DFT results

With GGA-PBEsol, we obtain for a (110) film of NiAl (about 8 Å thick, with Fe for the outermost Al) a work function of 4.8 eV.
Calculations on the (001) surface of C49 HfSi2 in Cmcm (3.6 Å film) with GGA-PBEsol yield a work function of 4.4 eV. In the lab, HfSi2 (Cmcm) shows a work function of 4.51 eV (298 K).
Calculations on the (110) surface of B2 IrAl in Pm-3m (6.3 Å film) with GGA-PBE yield a work function of 4.9 eV.
Calculations on the (010) surface of TiRuO4 in Cmmm (13.3 Å film) with LDA (remark: doubtful) yield a work function of 6.2 eV.
Calculations on the (101) surface of FeGe2 in I4/mcm (3.7 Å film) with GGA-PBEsol (remark: not the ground state) yield a work function of 4.5 eV.
Calculations on a sheet of TaSnSe4 in P2/m (1 layer) with r²SCAN yield a work function of 5.4 eV.
With GGA-PBE, we obtain for a (100)-oriented surface of InN₆Sc₅ in C2/m (slab thickness = 4.8 Å) a work function of 3.5 eV.
Calculations on a (010)-oriented surface of GeNiPd in Amm2 (slab thickness = 11.1 Å) with r²SCAN yield a work function of 4.7 eV.